Calculated properties

Q: What does HSE06+BSE give for BeS3Zn2 [Imm2] (P = 9 GPa)?
A: The RI at 589 nm (incl. excitons) is 2.610.

Task: estimate the GGA-PBEsol result for CdCu [Pnma].
Answer: atomic volume 15 Å³/atom

Q: What does r²SCAN give for CN [Pnnm] ([010] axis strained uniaxially by +0.5%)?
A: The elastic strain energy is 0.231 meV per atom and the uniaxial tensile stress (negative in compression) is 2.396 GPa.

Task: estimate the GGA-PBEsol result for CGePt2Ti2 [R3m] (remark: doubtful).
Answer: static relative permittivity 25

Q: What does HSE give for CuF2O2Sr2 [I4/mmm]?
A: The enthalpy of formation is -2.6 eV per atom.

Task: estimate the r²SCAN result for AlIn2LaZn [I-4m2].
Answer: crystal density 6.452 g cm⁻³, nearest-neighbor distance averaged over all atoms 2.874 Å, cell length a 4.546 Å, c-axis length 11.48 Å and average Al-site bond length (4 nearest neighbors) 2.718 Å

Task: estimate the HSE result for SbTe5 [P2/m] (+2% biaxial strain in the (001) plane) (remark: doubtful: the k-mesh, or the interpolation on it, may be too coarse).
Answer: density of electronic states g(E) within roughly 0.2 eV on either side of the Fermi level 0.355 states/eV per atom

Task: estimate the vdW-DF3-opt2 result for IrTi5 [P4/mmm].
Answer: density of electronic states g(E) within roughly 0.2 eV on either side of the Fermi level 1.264 states/eV per atom

Task: estimate the WC result for CaMg2SeS2 [Immm].
Answer: calculated bandgap 2.7 eV

Q: What does RPA@PBEsol give for CoNNi2Pd [P4/mmm] (remark: doubtful: it includes the strain energy of another functional's geometry)?
A: The enthalpy of formation is 0.0 eV per atom.

Q: What does WC give for rock-salt HfC [Fm-3m]?
A: The density of electronic states g(E) within roughly 0.2 eV on either side of the Fermi level is 0.142 states/eV per atom.

Task: estimate the GAM result for MgSe3TeZn3 [Amm2] ((001)-plane biaxial strain: +3%).
Answer: calculated bandgap 1.0 eV